We ran r2SCAN on MgSO4 in P3_121, trigonal and found that its net magnetic moment μ is 0.00 μB/atom.

When Cs7Co5I21 in F-43m, cubic is calculated with r2SCAN+rVV10 (remark: the magnetic order is undecided), the net magnetic moment μ is 0.09 μB/atom.

When Y2NiO4 in I4/mmm is calculated with r2SCAN, the net magnetic moment μ is 0.00 μB/atom.

We ran HSE06 on Lu4Hf3O12 in P-1, triclinic and found that its net magnetic moment μ is 0.00 μB/atom.

When Ba3SrLu2Bi2O12 in P-4m2, tetragonal is calculated with r2SCAN, the net magnetic moment μ is 0.00 μB/atom.

When CeNi2Ga7 in Cmcm is calculated with r2SCAN (remark: the magnetic order is undecided), the net magnetic moment μ is 0.00 μB/atom.

When Na3SbSe3 in Pm-3m, cubic is calculated with r2SCAN+rVV10, the net magnetic moment μ is 0.00 μB/atom.

We ran r2SCAN+U on TlNbF6 in Fm-3m, cubic and found that its net magnetic moment μ is 0.00 μB/atom.

When LaPd2Ga2 in P4/nmm is calculated with r2SCAN, the net magnetic moment μ is 0.00 μB/atom.

We ran PBE on LiCa2AlSn2 in Pmc2_1, orthorhombic and found that its net magnetic moment μ is 0.00 μB/atom.

When GdAlWO6 in Pna2_1, orthorhombic is calculated with HSE06, the net magnetic moment μ is 0.00 μB/atom.

We ran PBE on Ta7GeTe2 in Pmma, orthorhombic and found that its net magnetic moment μ is 0.00 μB/atom.

We ran PBE on Re2O3 in R-3c and found that its net magnetic moment μ is 0.00 μB/atom.

We ran r2SCAN on Sr2NiAl2O7 in P-42_1m, tetragonal and found that its net magnetic moment μ is 0.00 μB/atom.

We ran r2SCAN on HfMn6Ga2Ge4 in P6/mmm, hexagonal and found that its net magnetic moment μ is 0.99 μB/atom.

When KMg4P3 in R-3m, rhombohedral is calculated with LAK, the net magnetic moment μ is 0.00 μB/atom.

When ScAuGe in P-62m, hexagonal is calculated with r2SCAN, the net magnetic moment μ is 0.00 μB/atom.

We ran r2SCAN+rVV10 on Tl2CuF4 in Cmce, orthorhombic (remark: the magnetic order is undecided) and found that its net magnetic moment μ is 0.14 μB/atom.

When RbHgCl3 in C2/m, monoclinic is calculated with r2SCAN+rVV10, the net magnetic moment μ is 0.00 μB/atom.

When ordered Na0.5Li2.5P in P4/mmm, tetragonal is calculated with LAK, the net magnetic moment μ is 0.00 μB/atom.

When Rb6As2Te7 in P-1, triclinic is calculated with r2SCAN+rVV10, the net magnetic moment μ is 0.00 μB/atom.

We ran r2SCAN+U on Sr2MnCrO6 in Cmc2_1, orthorhombic and found that its net magnetic moment μ is 0.10 μB/atom.

We ran PBE on GdCuO2 in R-3m and found that its net magnetic moment μ is 0.00 μB/atom.

When Rb2NiCl6 in Fm-3m, cubic is calculated with PBE, the net magnetic moment μ is 0.00 μB/atom.